First-principles data

Ti3Cu3O in Fd-3m was studied in GGA-PBEsol, where its density of states within about 0.4 eV of the Fermi level equals 0.887 states/eV per atom.